When an orthorhombic (Pca2_1) Hf$_{0.5}$Zr$_{0.5}$O$_{2}$(001) ferroelectric capacitor with Mo(110) electrodes at zero bias (8 cation planes thick, ordered alloy, bcc Mo strained to fit the film, single domain, polarization counted from cubic fluorite, with Ge in place of all the outermost cations at its top interface, polarized toward the top interface, at the interface that the polarization points away from) is calculated with r2SCAN+rVV10 (remark: not checked against measurements; an interface reacted), the number of contacts from film O to electrode Mo, normalized by interface area is 18.9 per nm², the minimum d(O–Mo) across the interface (film O, electrode Mo) is 2.08 Å, the interatomic distance averaged over O(film)···Mo(electrode) contacts is 2.19 Å, the number of contacts from film Hf to electrode Mo, normalized by interface area is 12.6 per nm², the minimum d(Hf–Mo) across the interface (film Hf, electrode Mo) is 2.94 Å and the interatomic distance averaged over Hf(film)···Mo(electrode) contacts is 3.40 Å.